Computed values

amorphous form of InGaZnO₄, O atom (bonded to 1 In, 1 Ga and 1 Zn; to 1 In, 1 Ga and 2 Zn without the defect; 1.86 Å from the defect) at interstitial H (charge -1; as a hydroxyl; nearest metals Ga at 2.2 Å, Zn at 2.4 Å, Ga at 2.4 Å, In at 2.9 Å and Ga at 3.0 Å) | DFT (r2SCAN) (remark: such values missed their lab check; a learned potential made the glass; metals trap two of the electrons, and in HSE06 such forms are almost never as stable as charge +1; includes a lasting rearrangement of the glass) | quadrupole coupling C_Q of ¹⁷O 4.44 MHz | field-gradient asymmetry η 0.71